DFT results

Ni8Sb (space group I4/mmm, no. 139) was studied in PBEsol+DMFT, where its largest lasting moment of a d shell in the paramagnet equals 0.229 μB, its largest instantaneous moment of a d shell equals 1.024 μB and its mass enhancement of the quasiparticles equals 1.950.
Within PBEsol+DMFT, CuRu2O6 (space group P42/mnm, no. 136) is found to have a largest lasting moment of a d shell in the paramagnet of 0.453 μB and a largest instantaneous moment of a d shell of 1.738 μB.
Bi2FeBa3O9 (space group P-3m1, no. 164) was studied in PBEsol+DMFT, where its largest lasting moment of a d shell in the paramagnet equals 4.451 μB and its largest instantaneous moment of a d shell equals 4.516 μB.
Within PBEsol+DMFT, Ru4W (space group I4/m, no. 87) is found to have a largest lasting moment of a d shell in the paramagnet of 0.103 μB, a largest instantaneous moment of a d shell of 1.568 μB and a mass enhancement of the quasiparticles of 1.173.
ZnCo4Hf5(110) surface (space group P4/mmm, no. 123) (6.7 Å thick film) was studied in PBEsol+DMFT, where its largest lasting moment of a d shell in the paramagnet equals 0.371 μB, its largest instantaneous moment of a d shell equals 1.494 μB and its mass enhancement of the quasiparticles equals 1.257.
Within PBEsol+DMFT, Hf2ZrFe6Al3 (space group Immm) is found to have a largest lasting moment of a d shell in the paramagnet of 0.480 μB, a largest instantaneous moment of a d shell of 1.732 μB and a mass enhancement of the quasiparticles of 1.554.
Within PBEsol+DMFT, Ir8Rh (space group I4/mmm, no. 139) is found to have a largest lasting moment of a d shell in the paramagnet of 0.065 μB, a largest instantaneous moment of a d shell of 1.273 μB and a mass enhancement of the quasiparticles of 1.015.
Within PBEsol+DMFT, SnNi3Pt4(100) surface (space group I4/mmm, no. 139) (3.9 Å thick film) is found to have a largest lasting moment of a d shell in the paramagnet of 0.751 μB, a largest instantaneous moment of a d shell of 1.066 μB and a mass enhancement of the quasiparticles of 2.687.
Zn2Rh3Mo (space group P4/mmm, no. 123) was studied in PBEsol+DMFT, where its largest lasting moment of a d shell in the paramagnet equals 0.118 μB, its largest instantaneous moment of a d shell equals 1.786 μB and its mass enhancement of the quasiparticles equals 1.148.
Mn3Nb2Ti (space group P4/mmm, no. 123) was studied in PBEsol+DMFT, where its largest lasting moment of a d shell in the paramagnet equals 0.222 μB, its largest instantaneous moment of a d shell equals 1.863 μB and its mass enhancement of the quasiparticles equals 1.333.
CuPdO2 (space group R-3m, no. 166) was studied in PBEsol+DMFT, where its largest lasting moment of a d shell in the paramagnet equals 0.625 μB, its largest instantaneous moment of a d shell equals 1.081 μB and its mass enhancement of the quasiparticles equals 2.160.
The neutral v(Al) defect (site 2 of 2) in Al2Cu5V (space group Pmmm, no. 47) (supercell of 32 atoms) was studied in PBEsol+DMFT, where its largest lasting moment of a d shell in the paramagnet equals 1.538 μB and its largest instantaneous moment of a d shell equals 2.425 μB.
A (101) thin film of Fe8N (slab thickness of about 8 Å) was studied in PBEsol+DMFT, where its largest lasting moment of a d shell in the paramagnet equals 2.647 μB and its largest instantaneous moment of a d shell equals 2.831 μB.
Within PBEsol+DMFT, Sn substituting for Bi in Cu2BiO4 (space group C2/c) (1 in 4) is found to have a largest lasting moment of a d shell in the paramagnet of 0.571 μB and a largest instantaneous moment of a d shell of 0.898 μB.
Within PBEsol+DMFT, the B(C) defect in MoVC (space group Pca21, no. 29) (1/8 substitution) is found to have a largest lasting moment of a d shell in the paramagnet of 0.148 μB and a largest instantaneous moment of a d shell of 1.787 μB.
Co11Ir (space group P-6m2, no. 187) was studied in PBEsol+DMFT, where its largest lasting moment of a d shell in the paramagnet equals 0.735 μB and its largest instantaneous moment of a d shell equals 1.612 μB.
Al4Cu2Co (space group R-3m, no. 166) was studied in PBEsol+DMFT, where its largest lasting moment of a d shell in the paramagnet equals 0.367 μB, its largest instantaneous moment of a d shell equals 1.406 μB and its mass enhancement of the quasiparticles equals 1.445.
MnZrGe2 (space group P4/nmm, no. 129) was studied in PBEsol+DMFT, where its largest lasting moment of a d shell in the paramagnet equals 2.489 μB and its largest instantaneous moment of a d shell equals 2.987 μB.
Within PBEsol+DMFT, SnAuCo2 (space group Pmmm, no. 47) (+1% (100) epitaxial strain, {110} in tetragonal indexing) is found to have a largest lasting moment of a d shell in the paramagnet of 0.617 μB and a largest instantaneous moment of a d shell of 1.498 μB.
Within PBEsol+DMFT, VTiO4 (space group P21/m, no. 11) is found to have a largest lasting moment of a d shell in the paramagnet of 0.960 μB and a largest instantaneous moment of a d shell of 1.580 μB.
A (100) film of LaVO3 (about 8 Å thick) was studied in PBEsol+DMFT (remark: not the ground state), where its largest lasting moment of a d shell in the paramagnet equals 1.889 μB and its largest instantaneous moment of a d shell equals 2.127 μB.
PdFeP(100) surface (space group P4/nmm, no. 129) (5.4 Å thick film) was studied in PBEsol+DMFT, where its largest lasting moment of a d shell in the paramagnet equals 1.665 μB, its largest instantaneous moment of a d shell equals 2.256 μB and its mass enhancement of the quasiparticles equals 3.102.
Nb substituting for La in La2BiO2 (space group I4/mmm) (10% Nb) was studied in PBEsol+DMFT, where its largest lasting moment of a d shell in the paramagnet equals 0.303 μB and its largest instantaneous moment of a d shell equals 1.494 μB.
Within PBEsol+DMFT, AlRu2Si(110) surface (space group P4/mmm, no. 123) (6.2 Å thick film) is found to have a largest lasting moment of a d shell in the paramagnet of 0.109 μB, a largest instantaneous moment of a d shell of 1.441 μB and a mass enhancement of the quasiparticles of 1.157.
The neutral Al(Mo) defect (next to 4 Al, 2 Cu and 8 Mo) in Al2CuMo5 (space group P-4m2, no. 115) (supercell of 32 atoms) was studied in PBEsol+DMFT, where its largest lasting moment of a d shell in the paramagnet equals 0.143 μB and its largest instantaneous moment of a d shell equals 1.808 μB.
A (11-20) film of RuCu (about 8 Å thick) was studied in PBEsol+DMFT, where its largest lasting moment of a d shell in the paramagnet equals 0.544 μB, its largest instantaneous moment of a d shell equals 1.660 μB and its mass enhancement of the quasiparticles equals 1.412.
Ni3Ti-type Pt3Ti was studied in PBEsol+DMFT, where its largest lasting moment of a d shell in the paramagnet equals 0.066 μB and its largest instantaneous moment of a d shell equals 1.557 μB.
Within PBEsol+DMFT, the Pd(Mn) defect in manganese aluminum boride MAB phase (space group Cmmm, no. 65) (1/10 substitution) is found to have a largest lasting moment of a d shell in the paramagnet of 0.711 μB and a largest instantaneous moment of a d shell of 1.951 μB.
Cs2MnSnTe4 (space group P-1) was studied in PBEsol+DMFT, where its largest lasting moment of a d shell in the paramagnet equals 4.803 μB and its largest instantaneous moment of a d shell equals 4.824 μB.
Within PBEsol+DMFT, NiCo2Fe2(110) surface (space group I4mm, no. 107) (5.2 Å thick film) is found to have a largest lasting moment of a d shell in the paramagnet of 2.711 μB and a largest instantaneous moment of a d shell of 2.862 μB.
Ir4CoAl5 (space group P4/mmm) was studied in PBEsol+DMFT, where its largest lasting moment of a d shell in the paramagnet equals 0.288 μB and its largest instantaneous moment of a d shell equals 1.353 μB.
The Ti(Ta) defect (site 1 of 2) in 6R-tantalum diselenide (space group R3m, no. 160) (1/8 substitution) was studied in PBEsol+DMFT, where its largest lasting moment of a d shell in the paramagnet equals 0.159 μB and its largest instantaneous moment of a d shell equals 1.529 μB.